DFT results

crystal; case; functional; remark; infrared intensity (per cell, field normal to the surface) [km/mol]
otherwise H-covered Si(110); band of the bend of SiH bonded to three Si (6 modes per cell) at the reacting site before the step SiH2Cl* → SiH* + HCl(g) (at two bonded surface atoms (Si-SiH2Cl and Si-H)), 1.3 nm² cell; PBEsol; not checked against measurements; 2.8
α-cristobalite SiO2(101) with a single-silanol density of 4.9 nm⁻²; "band of the O-H stretch of hydrogen-bonded OH bonded to Si (the higher in wavenumber of 2 such; one mode per cell) at the reacting site after the step O-H* + Hf(MeCp)2Me(OMe) → O-Hf(MeCp)2(OMe)* + CH4, 1.6 nm² surface cell"; PBEsol; "not checked against measurements; the product may have lower forms"; 550